Simulation summary

At the HSE06 level, monoclinic In2Se (C2/m) (at 4 GPa) shows a theoretical E_gap of 0.00 eV.